Computed values

## Ta8Rh (I4/mmm), (110) surface
the study of adsorption in HSE06 (starting from r2SCAN's structures) results
remark: on one of two sides that nearly tie
HSE06-calculated hydrogen adsorption energy ΔE_H: -1.128 eV

## Y3CBi (Pm-3m), (100) surface
r2SCAN meta-GGA results
γ<sub>surf</sub>: 0.8 J m⁻²

## Ca<sub>2</sub>RuGe<sub>2</sub> (#12)
r2SCAN meta-GGA results
crystallographic density D<sub>x</sub>: 5.01 g/cm^3
E<sub>hull</sub> (compound itself excluded from the hull): 36 meV atom⁻¹
cohesive energy: 4.27 eV atom⁻¹
Fermi-level density of states: 0.54 per eV per atom

## Er<sub>3</sub>Cu<sub>3</sub>Sb<sub>4</sub> (#220)
HSE06 hybrid DFT results
remark: 4f levels left out
computed minimum direct band gap: 0.71 eV

## NaGeSbO<sub>5</sub> (#15)
r2SCAN+rVV10 results
crystallographic density D<sub>x</sub>: 5.06 g/cm^3
E<sub>hull</sub> (compound itself excluded from the hull): -8 meV atom⁻¹
cohesive energy: 4.65 eV atom⁻¹

## chromium silicon telluride (#148)
r2SCAN+rVV10 results
crystallographic density D<sub>x</sub>: 5.50 g/cm^3
E<sub>hull</sub> (compound itself excluded from the hull): -51 meV atom⁻¹
cohesive energy: 3.54 eV atom⁻¹
lab value: density 5.621 g/cm³ (hexagonal, calculated from X-ray cell)

## Hf<sub>2</sub>CoCuGe<sub>2</sub> (#156)
r2SCAN meta-GGA results
heat of formation: -0.6 eV atom⁻¹

## AgBi<sub>24</sub>Te<sub>23</sub>Se<sub>24</sub> (#1)
r2SCAN+rVV10 results
crystallographic density D<sub>x</sub>: 7.20 g/cm^3
E<sub>hull</sub> (compound itself excluded from the hull): 62 meV atom⁻¹
cohesive energy: 2.86 eV atom⁻¹
Fermi-level density of states: 0.10 per eV per atom

## Sr<sub>2</sub>Sn<sub>3</sub>O<sub>8</sub> (#12)
r2SCAN meta-GGA results
volume per atom: 15 Å^3/atom

## cobaltite (cobalt arsenic sulfide)
r2SCAN+rVV10 results
shear modulus μ: 123 GPa
Young's modulus (Y): 290 GPa

## Ni<sub>2</sub>Rh<sub>3</sub>(11-2) surface (#12)
r2SCAN meta-GGA results
work function: 5.0 eV

## Sc<sub>3</sub>SbTe<sub>2</sub> (#71), point defect N<sub>i</sub>
r2SCAN+rVV10 results
interstitial nitrogen binding energy: 1.40 eV
lattice volume expansion due to a single nitrogen interstitial: 15.8 Å³
change in the cell's net magnetic moment due to a single nitrogen interstitial: 0.00 Bohr magnetons

## lanthanum borate (#62)
HSE06 hybrid DFT results
heat of formation: -3.2 eV atom⁻¹

## Ga<sub>2</sub>AlN<sub>3</sub> (#36)
r2SCAN meta-GGA results
volume per atom: 11 Å^3/atom

## ZrTaSb (#139)
r2SCAN meta-GGA results
B<sub>0</sub>: 141 GPa

## Rb<sub>2</sub>Pd<sub>3</sub>Se<sub>4</sub> (#70), point defect Va<sub>Se</sub>[0], Se-rich limit
r2SCAN meta-GGA results
formation energy: 2.2 eV

## NpRhGa<sub>5</sub> (#123)
r2SCAN meta-GGA results
heat of formation: -0.6 eV atom⁻¹

## Sn<sub>2</sub>Te<sub>2</sub>Se (#166)
r2SCAN+rVV10 results
shear modulus μ: 10 GPa
Young's modulus (Y): 29 GPa

## NaSbF6 (Fm-3m), (100) surface
band alignment in G0W0 (on r2SCAN's bands) results
G₀W₀ ionisation potential (IP): 13.66 eV
depth of the G0W0 conduction band minimum below the vacuum level at the most stable surface: 2.57 eV

## strontium thiogallate (#66)
r2SCAN+rVV10 results
computed energy band gap: 3.1 eV
lab value: SrGa2S4 (orthorhombic, Fddd): band gap 4.4 eV

## Zr<sub>5</sub>Ge<sub>2</sub>Sb<sub>2</sub> (#64)
r2SCAN meta-GGA results
B<sub>0</sub>: 115 GPa

## L12 FePt3 (Pm-3m), (111) surface
BEEF-vdW, on RPBE's structures results
BEEF-vdW hydrogen adsorption energy E<sub>ads</sub>: -0.26 eV
BEEF-vdW oxygen adsorption energy E<sub>ads</sub>: 0.74 eV
BEEF-vdW adsorption energy difference (H minus O): -1.01 eV

## β-lead orthovanadate(100) surface
r2SCAN meta-GGA results
semilocal EA: 2.43 eV
depth of the valence band maximum below the vacuum level in semilocal DFT: 5.79 eV

## Sr3GdAl8 (R3m)
r2SCAN+rVV10 results
crystallographic density D<sub>x</sub>: 3.93 g/cm^3
E<sub>hull</sub> (compound itself excluded from the hull): 31 meV atom⁻¹
cohesive energy: 3.68 eV atom⁻¹
Fermi-level density of states: 0.42 per eV per atom